Computed values

r²SCAN run on NbAl3 in I4/mmm, H_i migration, at the highest-energy saddle point for 3D diffusion, H coordinated by 2 Al (remark: rough, from a coarse k-mesh) finished: relaxation volume ΔV_rel = 3.3 Å³
B2GP-PLYP-D3(BJ)//ωB97X-D3(BJ) run on the gas-phase dissociative ionization e⁻ + SiMe(NHMe) → Si(NHMe) + CH3⁺ + 2 e⁻ (remark: not checked against measurements) finished: thermochemical onset at 0 K = 12.80 eV
a collision-limit estimate on CCSD(T)//PBE0-D3(BJ) run on gas-phase reaction Ge(SiMe3)Cl3 → GeCl3 + SiMe3 (remark: not checked against measurements) finished: upper limit of log10 k∞ (k∞ in s⁻¹) at 200 °C = -17.7, upper limit of log10 k∞ (k∞ in s⁻¹) at 300 °C = -11.2, upper limit of log10 k∞ (k∞ in s⁻¹) at 400 °C = -6.6
HSE06 at r²SCAN's lattice run on beta-Si3N4, pair made of Si-site B and Si-site Hf (B_Si–Hf_Si), charge -1, C1 but nearly Cs symmetry, local vibrational mode: the highest of 3, in a phonon gap (remark: its lab check passed, but had no case like this) finished: harmonic vibrational wavenumber = 833 cm-1